Simulation summary

Calculations on CdNi6Ta in P4/mmm (keeping the TaNi6In lattice) with HISS+SOC yield a density of states within about 0.2 eV of the Fermi energy of 0.363 states/eV per atom.
With HSE06, we obtain for AlGaCu2Ca in I-4m2 a density of states within about 0.2 eV of the Fermi energy of 0.389 states/eV per atom.
With PBEsol, we obtain for AuTa4C2P in P-6m2 a density of states within about 0.2 eV of the Fermi energy of 0.380 states/eV per atom, a polycrystalline shear modulus in the Voigt-Reuss-Hill approximation of 125.8 GPa, a Young's modulus (Voigt–Reuss–Hill average) of 322.7 GPa, an elastic modulus C11 of 397.8 GPa, an elastic modulus C12 of 142.1 GPa and an elastic modulus C13 of 182.8 GPa.
With vdW-DF2, we obtain for Pd5ZnV2 in I4/mmm a density of states within about 0.2 eV of the Fermi energy of 1.217 states/eV per atom, a spin polarization around the Fermi energy of 88.79 % and a maximum site-projected spin moment of 2.012 Bohr magnetons.
Calculations on SrCu2In2 in I4/mmm with PBEsol yield a density of states within about 0.2 eV of the Fermi energy of 0.498 states/eV per atom.
With TM, we obtain for Al2AuPt3Y2 in P3m1 (keeping the Y2Pt3NiAl2 lattice) a density of states within about 0.2 eV of the Fermi energy of 0.513 states/eV per atom.
With SG4, we obtain for CuCo3Ta2 in R-3m (+4.5% [0001]/[1-100] shear strain) a density of states within about 0.2 eV of the Fermi energy of 1.051 states/eV per atom, an E_strain of 8.157 meV/atom and a shear stress component of 4.754 GPa.
Calculations on CaScCu2Pb2 in P-3m1 (+0.5% biaxial strain in the (0001) plane) with LDA yield a density of states within about 0.2 eV of the Fermi energy of 0.465 states/eV per atom and a mean in-plane normal stress in the tension-positive convention of 0.734 GPa.
With MS1, we obtain for rubidium ozonide in P21 a density of states within about 0.2 eV of the Fermi energy of 0.890 states/eV per atom.
With AM05, we obtain for Ga2CuPt4Y in P4/mmm a density of states within about 0.2 eV of the Fermi energy of 0.415 states/eV per atom.
With HISS, we obtain for IrNiRu2Sr2As4 in C222 (-3.6% (010) biaxial strain) a density of states within about 0.2 eV of the Fermi energy of 0.274 states/eV per atom, an E_strain of 36.03 meV/atom and a mean in-plane normal stress in the tension-positive convention of -8.592 GPa.
Calculations on SnGaCa2 in Amm2 with PBEsol+SOC yield a density of states within about 0.2 eV of the Fermi energy of 0.344 states/eV per atom and an average band velocity magnitude at E_F of 4.294 10⁵ m/s.